r2SCAN gives Ir substituted at the Ta position in non-crystalline TaC (mean over sites) (remark: not checked against measurements; a learned potential made the glass; some hops don't start from their lowest state; some hops differ from the host atom's; only 2 sites gave a value; sites were chosen for an easy hop of the host's atom) an E_bind to an adjacent Ta vacancy (> 0 for attraction) of -0.32 eV and an Ea(vacancy hop) − Ea(Ta self-hop), from barrier difference minus vacancy binding of -0.61 eV.
B3LYP-D4/C-PCM gives the aqueous cleavage of the Ge-Si bond of GeH2(SiH3)-SiH3 (a cluster model of SiGe) by HF with H3O⁺ (3 further explicit waters, etchant at 1 mol/L, its parts already together, dissociative path) (remark: this method missed its lab check; ωB97M-V's barriers for Ge and SiGe are far above those from measured etch rates) a ΔG(lower → upper point) at T = 25 °C using the barrier-determining pair from ωB97M-V of 185.3 kJ mol⁻¹.
optB88-vdW//rev-vdW-DF2 gives Ir(Me-amd)(CO)2 adsorbed on Ir(111) precovered with 6.2 CH3 per nm² (1.61 nm² cell, Me-amd: N,N'-dimethylacetamidinate) (remark: the same calculation in rev-vdW-DF2 missed its lab check on clean surfaces) an adsorbate binding energy (negative = attractive) of -1.80 eV and a change in adsorption energy relative to the clean surface (positive = weaker binding) of 1.56 eV.
r2SCAN predicts that Ni at the Σ5 symmetric tilt grain boundary on the (310) plane with [001] tilt axis in fcc Al (one solute atom per 1.01 nm²) (remark: only its sign was checked against measurements; may depend on the cell's size) has a Δ(2γ_int) per solute atom in the Rice-Wang model, solute at its most stable site on either fracture surface (negative = embrittling) of 0.77 eV and a Δ(2γ_int), solute at its most stable site on either fracture surface of 0.12 J/m².